Simulation summary

Sc₄SnGeS₂ in P2/m by TM → density of electronic states g(E) within roughly 0.4 eV on either side of the Fermi level 0.543 states/eV per atom
VOF in P41212, (001) surface, 12.1 Å film by HSE06 → largest atomic spin magnetic moment 1.652 μ_B
Mn₂InTaO₆ in R3 by AK13 → largest atomic spin magnetic moment 4.595 μ_B
KAsS3 in P21, neutral As vacancy, 30-atom cell by r2SCANh → computed energy gap between occupied and unoccupied states 0.861 eV, net spin magnetization integrated over the cell 1 μ_B, largest atomic spin magnetic moment 0.310 μ_B
Y₄N₂S₂Se(010) slab in C2/m, film thickness 3.8 Å by PET-MAD-S 1.6+D3(BJ) (machine-learned potential) → specific surface energy 1.03 J m⁻²
Ca₂Pd₆Sb₃ in P6̄2m by HSE06 → density of electronic states g(E) within roughly 0.4 eV on either side of the Fermi level 0.252 states/eV per atom
K2SCl4Br2 in I4/m, (101) surface, 22.7 Å film by HSE06 → E_vac − E_CBM 3.98 eV
Cs₆OTe₂ in P3̄, Sb_Te defect, site fraction 1/6 by DD-RSH-CAM → computed energy gap between occupied and unoccupied states 1.633 eV, largest atomic spin magnetic moment 0.477 μ_B
SrCu₂Al₃ in Cmcm, neutral V_Al defect (7-fold site), 24-atom host supercell by optPBE-vdW → density of electronic states g(E) within roughly 0.4 eV on either side of the Fermi level 0.329 states/eV per atom
La2InGa in P4/mmm, Sn substituting for Ga, 1 in 8 by r2SCAN → lattice parameter a 3.859 Å, cell parameter along the c axis 7.823 Å, mean dopant–neighbour distance over the 8 closest atoms 3.347 Å, atomic volume change ΔΩ/Ω0 0.910 %
Pt₂Te₃ in R3̄m by r2SCAN → density of electronic states g(E) within roughly 0.4 eV on either side of the Fermi level 0.292 states/eV per atom
Co₃Pt₄Ni(100) slab in I4/mmm, film thickness 9.4 Å by r2SCAN → average nearest-neighbor distance 2.600 Å, height difference between the highest and lowest nuclei in the film 7.622 Å, minimum nearest-neighbour distance 2.544 Å
MoWSi3C5 in Cm by PBEsol → density of electronic states g(E) within roughly 0.4 eV on either side of the Fermi level 0.407 states/eV per atom, alloy formation enthalpy from the Imm2 parent compounds W₂Si₃C₅ and Mo₂Si₃C₅ -0.198 meV per atom
PtPdAgGa in P4mm by HISS → elastic stiffness coefficient c33 191.3 GPa, elastic stiffness coefficient c44 67.76 GPa, Hill-averaged Poisson ratio 0.339
Li₄IrO₄ in I4/m by TASK (remark: not the ground state) → magnetic moment per atom 0.33 μ_B/atom
Hg₆ZnCd₅Se₄Te₈ in Fmm2 by r2SCAN → mean separation ⟨d⟩ between cadmium and its 4 closest neighbors 2.758 Å
Zr₅MoRh₄(110) slab in P4/mmm, film thickness 7.0 Å by HSE06 → electron work function 4.07 eV
V₃Cu₂ in I4/mmm, Pd_Cu defect, site fraction 1/10 by BEEF-vdW → energy of substitution -0.64 eV
Nb3B2 in P4/mbm by PBEsol → density of electronic states g(E) within roughly 0.4 eV on either side of the Fermi level 0.308 states/eV per atom
MgLu₂TiO₆(010) slab in P2₁/c, film thickness 11.1 Å by r2SCAN → ionisation energy 6.32 eV
Hf2Zn3 in Cmcm, (001) surface, 4.2 Å film by HSE06 (remark: doubtful: it includes the strain energy of another functional's geometry) → specific surface energy 1.57 J m⁻²
Zr2Ta4C5Si in Pm, Nb substituting for Ta (6-fold site), 1 in 8 by optB86b-vdW → density of electronic states g(E) within roughly 0.4 eV on either side of the Fermi level 0.315 states/eV per atom
Na2PbMnCl6 in R3, neutral Mn-on-Cl antisite (site 2 of 2), 30-atom cell by HSE06 → mean outward NN displacement Δr around the defect -0.157 Å, max. displacement of host atoms 0.925 Å
Pb₇S₂Se₃Te₂ in P1̄, neutral Te_Se defect (site 2 of 2), 28-atom host supercell by HSE06 → computed widest gap in the density of states around EF 0.850 eV, computed energy gap between occupied and unoccupied states 0.850 eV
AgNCO in R3̄, neutral V_C defect, 24-atom host supercell by r2SCAN → net spin magnetization integrated over the cell 2 μ_B, largest atomic spin magnetic moment 0.497 μ_B
NbNiSi₂(100) slab in P4/nmm, film thickness 8.9 Å by PBEsol → magnetic moment per atom 0.00 μ_B/atom
LiMgCl₂Br(001) slab in P2₁/m, film thickness 9.0 Å by HISS+SOC (remark: doubtful: it includes the strain energy of another functional's geometry) → specific surface energy 0.22 J m⁻²
Hf₄NiGe in I422 by LDA → density of electronic states g(E) within roughly 0.4 eV on either side of the Fermi level 1.086 states/eV per atom
BNbO₄(110) slab in F4̄3m, film thickness 8.1 Å by r2SCAN → computed lowest direct bandgap 0.983 eV
SrIr₂As₂ in I4/mmm, Sn_As defect, site fraction 1/10 by PBEsol → energy of substitution 0.51 eV
Ge5Si2C in Pm by GFN1-xTB (tight binding) → density of electronic states g(E) within roughly 0.4 eV on either side of the Fermi level 0.161 states/eV per atom
Zr₄Ta₂Si₅ in C2/m by HSE06 → enthalpy of formation -0.46 eV per atom